Calculated properties

Q: What does LAK + Landauer transport give for O interstitial at the asymmetric Σ17 (1 -5 5)/(-7 -1 1) grain boundary in bcc Mo (misorientation 61.9°) (rank 45 among 60 sites, lowest MLIP energy first, solute density 0.71 nm⁻²) (remark: the same calculation in r2SCAN missed its lab check on pure metals' clean boundaries)?
A: The specific resistance added to the clean boundary's is 0.051 fΩ m², the specific resistance is 1.08 fΩ m², the mean electron reflection probability (incident from the (1 -5 5) grain) is 54.3 %, the mean electron reflection probability (incident from the (-7 -1 1) grain) is 56.9 % and the Landauer conductance per area is 0.5167 ×10¹⁵ S/m².

Task: estimate the LAK + Landauer transport result for Al replacing Ir at an asymmetric grain boundary of CsCl-type IrAl (Σ = 75, boundary planes (3 -4 0) and (2 -11 10), misorientation angle 52.2°) (most favorable arrangement found at an antisite density of 2.98 nm⁻²) (remark: the same calculation in r2SCAN missed its lab check on pure metals' clean boundaries; includes any change in the boundary's own structure; a lower structure may exist; may not be converged).
Answer: specific resistance added to the clean boundary's 0.080 fΩ m²

Task: estimate the PBEsol + Landauer transport result for Sn at the (11-21)[1-100] symmetric tilt grain boundary in hcp Ru (substituting for Ru, 1.19 solute atoms per nm²) (remark: the same calculation in r2SCAN missed its lab check on pure metals' clean boundaries; may not be converged).
Answer: specific resistance added to the clean boundary's 0.117 fΩ m², specific resistance 0.515 fΩ m², mean electron reflection probability 44.5 % and Landauer conductance per area 0.8651 ×10¹⁵ S/m²

Q: What does PBEsol + Landauer transport give for cobalt at a Σ7 (321)[-111] symmetrical tilt grain boundary in body-centered cubic tungsten (substitutional at W site, 2.66 solute atoms/nm²) (remark: the same calculation in r2SCAN missed its lab check on pure metals' clean boundaries; the functionals differ widely on the added resistance; what a magnetic solute adds depends strongly on the functional; the functionals differ on the solute's moment; may not be converged; its magnetic state is unsure)?
A: The specific resistance added to the clean boundary's is 0.24 fΩ m², the specific resistance is 1.35 fΩ m², the mean electron reflection probability is 55.1 % and the Landauer conductance per area is 0.4095 ×10¹⁵ S/m².

Q: What does PBEsol + SOC + Landauer transport give for F at the Σ11 (113) symmetric tilt boundary about [1-10] in fcc Ir (substitutional at Ir site, 1.17 solute atoms/nm²) (remark: the same calculation in r2SCAN missed its lab check on pure metals' clean boundaries; may not be converged)?
A: The specific resistance added to the clean boundary's is 0.073 fΩ m², the specific resistance is 0.405 fΩ m², the mean electron reflection probability is 44.0 % and the Landauer conductance per area is 1.087 ×10¹⁵ S/m².

Task: estimate the PBEsol + Landauer transport result for B substituting for Si at the (101) twin boundary in C54 TiSi2 (2.49 solute atoms per nm², with a the shortest axis and c the longest) (remark: the same calculation in r2SCAN missed its lab check on pure metals' clean boundaries; may not be converged).
Answer: specific resistance added to the clean boundary's -0.041 fΩ m², specific resistance 0.929 fΩ m², mean electron reflection probability 37.4 % and Landauer conductance per area 0.4026 ×10¹⁵ S/m²

Task: estimate the PBEsol + Landauer transport result for Σ11 (113)[1-10] symmetric tilt grain boundary of CaF2-structured CoSi2 with substitutional Ru on Si sites (1.07 solute atoms/nm²) (remark: the same calculation in r2SCAN missed its lab check on pure metals' clean boundaries; may not be converged).
Answer: specific resistance added to the clean boundary's 0.020 fΩ m², specific resistance 1.89 fΩ m², mean electron reflection probability 60.5 % and Landauer conductance per area 0.3199 ×10¹⁵ S/m²

Q: What does PBEsol + Landauer transport give for interstitial O at the Σ7 (321)[-111] symmetric tilt grain boundary in CsCl-type NiAl (3.26 solute atoms/nm²) (remark: the same calculation in r2SCAN missed its lab check on pure metals' clean boundaries; the solute changed the boundary's structure; may not be converged)?
A: The specific resistance added to the clean boundary's is 0.192 fΩ m², the specific resistance is 0.901 fΩ m², the mean electron reflection probability is 48.6 % and the Landauer conductance per area is 0.5395 ×10¹⁵ S/m².

Q: What does LAK + Landauer transport give for Cu substituting for Ru at the Σ3 (111)[1-10] symmetric tilt grain boundary in CsCl-type RuAl (6.49 solute atoms/nm²) (remark: the same calculation in r2SCAN missed its lab check on pure metals' clean boundaries; the solute hardly binds there; the solute's site lies off the boundary plane; may not be converged)?
A: The specific resistance added to the clean boundary's is -0.31 fΩ m², the specific resistance is 1.22 fΩ m², the mean electron reflection probability is 62.8 % and the Landauer conductance per area is 0.5157 ×10¹⁵ S/m².

Task: estimate the r2SCAN + Landauer transport result for O at the Σ3 (111)[1-10] symmetric tilt grain boundary (coherent twin) in fcc Rh (interstitial, 3.2 solute atoms per nm²) (remark: this method missed its lab check on pure metals' clean boundaries; the solute hardly binds there; the solute's site lies off the boundary plane; may not be converged).
Answer: specific resistance added to the clean boundary's 0.213 fΩ m², specific resistance 0.287 fΩ m², mean electron reflection probability 38.8 % and Landauer conductance per area 1.354 ×10¹⁵ S/m²

Q: What does r2SCAN + Landauer transport give for S substituting for Si at the (011) twin boundary in MnP-type NiSi (1.51 solute atoms per nm²) (remark: this method missed its lab check on pure metals' clean boundaries; may not be converged)?
A: The specific resistance added to the clean boundary's is -0.020 fΩ m², the specific resistance is 1.81 fΩ m², the mean electron reflection probability is 50.5 % and the Landauer conductance per area is 0.2787 ×10¹⁵ S/m².

Q: What does LAK + Landauer transport give for Ag solute at the Σ9 (221)[1-10] STGB in fcc Cu (substitutional at Cu site, 1.3 solute atoms/nm²) (remark: the same calculation in r2SCAN missed its lab check on pure metals' clean boundaries; may not be converged)?
A: The specific resistance added to the clean boundary's is 0.007 fΩ m², the specific resistance is 0.261 fΩ m², the mean electron reflection probability is 22.9 % and the Landauer conductance per area is 0.8772 ×10¹⁵ S/m².